r2SCAN+rVV10 on r2SCAN geometries predicts that an extra Cu atom in porous organosilicate glass (SiCOH) with two methyl groups to three Si (Fermi level at mid-gap) (remark: not checked against measurements; the glass is a bond-switching model) has a thermodynamically stable charge state of 1 e.
PBEsol on r2SCAN geometries gives an extra Na in BPSG doped at 3 B and 2 P per 14 Si (E_F at midgap) (remark: not checked against measurements; the glass is a bond-switching model) a thermodynamically stable charge state of 1 e.
DFT-r2SCAN predicts that a single interstitial La atom in a-Si3N4 (E_F at midgap) (remark: not checked against measurements; a learned potential made the glass; the guest binds to a flaw of the glass in some cells) has a thermodynamically stable charge state of 1 e.
r2SCAN+rVV10 on r2SCAN geometries predicts that a single interstitial Mg atom in a-AlN (E_F at midgap) (remark: not checked against measurements; a learned potential made the glass) has a thermodynamically stable charge state of 2 e.
HSE06 on r2SCAN geometries gives an extra Tl atom in hydrogenated amorphous silicon nitride (SiN:H) with 20% H (Fermi level at mid-gap) (remark: not checked against measurements; the glass is a bond-switching model; the guest binds to a flaw of the glass in some cells) a thermodynamically stable charge state of 1 e.
r2SCAN+rVV10 on r2SCAN geometries predicts that a single interstitial Na atom in a-In2O3 (E_F at midgap) (remark: not checked against measurements; a learned potential made the glass) has a thermodynamically stable charge state of 1 e.
r2SCAN+rVV10 on r2SCAN geometries gives an extra Rh atom in amorphous HfSiO4 (Fermi level at mid-gap) (remark: not checked against measurements; a learned potential made the glass) a thermodynamically stable charge state of 1 e.
HSE06 on r2SCAN geometries predicts that Fe_i at the 90° Shockley partial in cubic Si in Fd-3m, no. 227 (Burgers vector 1/6⟨112⟩, line along ⟨110⟩, glide plane (111), core structure: glide set, with the single-period reconstruction, one defect per 15.4 Å of line) (remark: not checked against measurements) has a ground-state charge of the core-segregated defect with E_F at the middle of the band gap of 1 e, a thermodynamically stable defect charge state in bulk, midgap Fermi level of 1 e, a +1/0 charge-state transition energy at the dislocation core, referenced to the bulk valence band edge of 0.79 eV and a charge transition level ε(+1/0) in the bulk, relative to the VBM of 0.75 eV.
HSE06 on r2SCAN geometries predicts that an In vacancy in the core of a perfect screw dislocation in cubic InP in F-43m, no. 216 (Burgers vector 1/2⟨110⟩, line along ⟨110⟩, core structure: glide set, reconstructed with a double period, one defect per 16.7 Å of line) (remark: not checked against measurements; a neighbour fills the vacancy at the core or in the bulk) has a ground-state charge of the core-segregated defect with E_F at the middle of the band gap of 1 e, a thermodynamically stable defect charge state in bulk, midgap Fermi level of 1 e, a +1/-1 charge-state transition energy at the dislocation core, referenced to the bulk valence band edge of 0.89 eV, a charge transition level ε(+3/+1) in the bulk, relative to the VBM of 0.39 eV and a charge transition level ε(+1/-3) in the bulk, relative to the VBM of 1.08 eV.
PBEsol on r2SCAN geometries predicts that a single interstitial La atom in a-LaAlO3 (E_F at midgap) (remark: not checked against measurements; a learned potential made the glass) has a thermodynamically stable charge state of 3 e.
HSE06 on r2SCAN geometries gives a single interstitial Bi atom in a-SiO2 (E_F at midgap) (remark: not checked against measurements; a learned potential made the glass) a thermodynamically stable charge state of 1 e.
DFT-r2SCAN gives a single interstitial Na atom in a-TeO2 (E_F at midgap) (remark: not checked against measurements; a learned potential made the glass) a thermodynamically stable charge state of 1 e.
DD-PBE0 on r2SCAN geometries gives an extra Li atom in amorphous Ta3N5 (Fermi level at mid-gap) (remark: not checked against measurements; a learned potential made the glass) a thermodynamically stable charge state of 1 e.
DFT-r2SCAN predicts that an extra In atom in amorphous fluorosilicate glass (SiOF) with 7% F (E_F at midgap) (remark: not checked against measurements; the glass is a bond-switching model) has a thermodynamically stable charge state of 1 e.
HSE06 on r2SCAN geometries predicts that a single interstitial Au atom in a-As2Se3 (E_F at midgap) (remark: the same calculation in r2SCAN missed its lab check; a learned potential made the glass; no lower charge was tried; the guest binds to a flaw of the glass in some cells) has a thermodynamically stable charge state of -1 e.
DFT-r2SCAN gives an extra Rh atom in amorphous HfO2 (Fermi level at mid-gap) (remark: not checked against measurements; a learned potential made the glass) a thermodynamically stable charge state of 1 e.
r2SCAN+rVV10 on r2SCAN geometries predicts that an added zinc atom in amorphous SiOₓ at x = 1.5 (E_F at midgap) (remark: not checked against measurements; the glass is a bond-switching model; no lower charge was tried) has a thermodynamically stable charge state of 0.00 e.
PBEsol on r2SCAN geometries predicts that an extra Mg atom in amorphous SiBCN with 8% H (Fermi level at mid-gap) (remark: not checked against measurements; the glass is a bond-switching model; no lower charge was tried; the guest binds to a flaw of the glass in some cells; this method may prefer other sites) has a thermodynamically stable charge state of 0.00 e.
HSE06 on r2SCAN geometries gives an added lithium atom in amorphous SiOₓ at x = 1.5 (E_F at midgap) (remark: not checked against measurements; the glass is a bond-switching model) a thermodynamically stable charge state of 1 e.
PBEsol on r2SCAN geometries predicts that sp²-bonded amorphous BN with a single Sn interstitial (E_F at midgap) (remark: not checked against measurements; the glass is a bond-switching model; no lower charge was tried; the guest binds to a flaw of the glass in some cells; an electronic state is unsure; charge or spin leaves the guest in some cells) has a thermodynamically stable charge state of 0.00 e.
HSE06 on r2SCAN geometries gives an extra Cu atom in organosilicate glass (SiCOH), CH2 bridge fraction 25% (E_F at midgap) (remark: not checked against measurements; the glass is a bond-switching model) a thermodynamically stable charge state of 1 e.
PBEsol on r2SCAN geometries gives an extra Na atom in amorphous LaAlO3 (Fermi level at mid-gap) (remark: not checked against measurements; a learned potential made the glass) a thermodynamically stable charge state of 1 e.
DD-PBE0 on r2SCAN geometries predicts that an extra Cu atom in amorphous MgAl2O4 (Fermi level at mid-gap) (remark: not checked against measurements; a learned potential made the glass) has a thermodynamically stable charge state of 1 e.
r2SCAN+rVV10 on r2SCAN geometries predicts that interstitial Ag in a-Si:H with 10 at.% H (E_F at midgap) (remark: not checked against measurements; a learned potential made the glass; no lower charge was tried) has a thermodynamically stable charge state of -1 e.
DFT-r2SCAN gives a single interstitial Al atom in a-HfO2 (E_F at midgap) (remark: not checked against measurements; a learned potential made the glass) a thermodynamically stable charge state of 3 e.
HSE06 on r2SCAN geometries gives Al interstitial in amorphous SiBCN with an H content of 8% (E_F at midgap) (remark: not checked against measurements; the glass is a bond-switching model; the guest binds to a flaw of the glass in some cells) a thermodynamically stable charge state of 1 e.
DD-PBE0 on r2SCAN geometries predicts that sp²-bonded amorphous BN with a single Ru interstitial (E_F at midgap) (remark: not checked against measurements; the glass is a bond-switching model) has a thermodynamically stable charge state of 0.00 e.
r2SCAN+rVV10 on r2SCAN geometries gives an extra Cs atom in organosilicate glass (SiCOH), CH2 bridge fraction 25% (E_F at midgap) (remark: not checked against measurements; the glass is a bond-switching model) a thermodynamically stable charge state of 1 e.
HSE06 on r2SCAN geometries gives S on As's site at the As core of the Lomer edge dislocation in GaAs in F-43m (Burgers vector 1/2⟨110⟩, line along ⟨110⟩, glide plane (001), core structure: 5/7 ring, one defect per 16.0 Å of line) (remark: not checked against measurements; the crystal between the cell's cores is strongly sheared) a lowest-formation-energy charge state in the dislocation core, E_F − E_V = 47% of E_g of 1 e and an equilibrium charge state q in the bulk for E_F = E_VBM + 47% of E_g of 1 e.
DD-PBE0 on r2SCAN geometries predicts that an extra Li atom in amorphous sp²-bonded BN (Fermi level at mid-gap) (remark: not checked against measurements; the glass is a bond-switching model) has a thermodynamically stable charge state of 1 e.
DD-PBE0 on r2SCAN geometries gives a single Mg impurity in OSG (SiCOH) with a CH3/Si ratio of 1 (E_F at midgap) (remark: not checked against measurements; the glass is a bond-switching model) a thermodynamically stable charge state of 2 e.
r2SCAN+rVV10 on r2SCAN geometries gives an extra Li atom in organosilicate glass (SiCOH), CH2 bridge fraction 25% (E_F at midgap) (remark: not checked against measurements; the glass is a bond-switching model) a thermodynamically stable charge state of 1 e.